Calculated properties

| formula | system | functional | remark | result |
|---|---|---|---|---|
| Ga/F co-substituted polar orthorhombic ZrO$_2$, Ga at 12.5% of the cation sublattice and F at 6.25% of the anion sublattice | stress-free, one quasi-random Zr28Ga4O60F4 cell, single domain, axis 1 the long one and 3 along the polarization as counted from fluorite | DFT-LDA | not checked against measurements; uncertain, as one strain is very soft; functionals disagree widely | piezoelectric constant d33 -1.8 pm/V |
| the gas-phase reaction SiI3N(CH3)2 → SiIN(CH3)2 + I2 | - | r2SCAN+rVV10//PBE0-D3(BJ) | the same calculation in ωB97M-V missed its lab check on main-group barriers; the saddle lies below the separated products | activation enthalpy at 298 K (one step) 235.2 kJ/mol |
| an isolated pair of neutral Al and Ir atoms | lowest electronic state found, spin-unrestricted | scalar-relativistic CCSD(T) | unlike r2SCAN's | net number of unpaired spins (0.6 Å apart) 0.00; net number of unpaired spins (1.6 Å apart) 0.00 |
| free pair of neutral zinc and lutetium atoms | lowest electronic state found, relative to the separate atoms | scalar-relativistic MP2 | not checked against measurements | interaction energy (2.8 Å apart) -0.167 eV |
| amorphous In-Ga-Zn oxide (In:Ga:Zn = 10:1:1) | In atom (neighbours O at 2.02, 2.03 and 2.06 Å; H at 1.79 Å; nearest metal Ga at 3.37 Å; 1.79 Å from the defect) at an O vacancy holding one H (charge +1; as H on metal; the missing O was bonded to 3 In; nearest metals In at 1.8 Å, In at 2.2 Å, In at 2.3 Å, In at 3.2 Å and In at 3.6 Å) | HSE06 ΔSCF on r2SCAN geometries | not checked against measurements; a learned potential made the glass; without the cell's charged background, about 0.2 eV higher per unit of positive charge | core-level In 3d binding-energy shift (relative to its element's mean in the defect-free film) 0.69 eV |
| first transition state in the aqueous cleavage of the Si-O bond of Si(OH)3-OPO(OH)2 (a cluster model of phosphosilicate glass) by OH⁻ | 3 further explicit waters, etchant at 1 mol/L, associative path; at this point: Si-O forms and H transfer | ωB97M-V/SMD//B3LYP-D4 | - | Si-O Wiberg bond order (bond to the leaving group) 0.59; intrinsic atomic orbital charge on the central Si 1.88 e; intrinsic atomic orbital charge on the leaving O -0.99 e; Si-O Wiberg bond order (forming bond) 0.46 |
| amorphous HfO2 with 6.7 OH per nm² | reaction O-H* + AlMe2(OiPr) → O-AlMe(OiPr)* + CH4 (AlMe2(OiPr) = isopropoxodimethylaluminium), 1.19 nm² cell | optB88-vdW//r2SCAN+rVV10 | r2SCAN+rVV10 missed its lab check on barriers; one patch of a glass that a learned potential made | transition-state energy (relative to the separated reactants) -1.69 eV |
| Ga$_2$O$_3$ in the amorphous phase | O atom (neighbours Ga at 1.84 Å (which has 4 O), Ga at 1.87 Å (4 O), Ga at 2.08 Å (5 O); 3.33 Å from the defect) at an O vacancy (charge +2; the missing O was bonded to 3 Ga; nearest metals Ga at 2.2 Å, Ga at 2.3 Å, Ga at 2.7 Å, Ga at 3.3 Å and Ga at 3.8 Å), 1 eV broadening, energy scale calibrated to ZnO's measured peak | r2SCAN with half a core hole | not checked against measurements; a learned potential made the glass | peak cross-section of the O K-edge absorption (1st of 2 peaks) 1.31 Mb; peak cross-section of the O K-edge absorption (2nd of 2 peaks) 0.97 Mb |
| vacancy-compensated Sc-doped Pca2₁ Hf$_{0.5}$Zr$_{0.5}$O$_2$, Sc on 6.25% of cation sites and vacancies on 1.56% of O sites | (001) film at -1% biaxial strain, one quasi-random Hf15Zr15Sc2O63 cell, single domain, axis 1 the long one and 3 along the polarization as counted from fluorite | GGA-PBEsol | not checked against measurements | piezoelectric constant d33,f of a clamped film (along its normal) -2.44 pm/V |
| free pair of neutral nitrogen and chlorine atoms | lowest electronic state found, classical scattering by the repulsive part of the potential, by centre-of-mass energy | scalar-relativistic Hartree-Fock | not checked against measurements | momentum-transfer cross section (at 100 eV) 2.04 Å²; momentum-transfer cross section (at 300 eV) 1.15 Å²; momentum-transfer cross section (at 1000 eV) 0.467 Å²; momentum-transfer cross section (at 3000 eV) 0.182 Å² |
| InGaZnO$_4$ quenched into the amorphous state at 3 K ps⁻¹ | O atom (of a hydroxyl; neighbours Zn at 2.02 Å (which has 4 O), In at 2.15 Å (6 O), In at 2.46 Å (6 O); H at 0.969 Å; 0.97 Å from the defect) at interstitial H (charge +1; as a hydroxyl; nearest metals Zn at 2.4 Å, In at 2.6 Å, In at 2.7 Å, In at 2.8 Å and In at 2.8 Å) | r²SCAN | not checked against measurements; a learned potential made the glass; without the cell's charged background, about 0.2 eV higher per unit of positive charge; with the core hole its sign may differ | initial-state O 1s binding-energy shift (relative to its element's mean in the defect-free film) 1.08 eV; initial-state O 1s binding-energy shift (relative to the same atom without the defect) 1.24 eV |
| amorphous In-Ga-Zn oxide (In:Ga:Zn = 3:1:1) | O atom (bonded to 1 In, 1 Ga and 2 Zn; 3.08 Å from the defect) at an O vacancy (charge +2; the missing O was bonded to 3 In and 1 Ga; nearest metals Ga at 2.1 Å, In at 2.5 Å, In at 2.5 Å, In at 2.7 Å and In at 3.3 Å) | HSE06 on r2SCAN geometries | such values missed their lab check; a learned potential made the glass; the sign means little, as η is near 1 | quadrupole coupling C_Q of ¹⁷O -2.08 MHz |